Computed values

At the DFT (r2SCAN) level, C migration by the interstitial mechanism in Nb2N in P-31m (at rest C takes a site of N and pushes that atom out, at the highest saddle for diffusion in three dimensions, C next to 4 Nb, host N displaced off the lattice sites) shows a minimum C-Nb distance of 1.95 Å, a distance from C to the nearest ideal N lattice site (vacant) of 1.53 Å and a jump length λ of the carbon atom of 2.24 Å.